Computed values

| formula | symmetry | theory | elastic tensor component C44 [GPa] | largest single-site spin moment (m_max) [Bohr magnetons] |
|---|---|---|---|---|
| TiNbO4 | P-421m | DFT-PBE | 94.06 | 0.217 |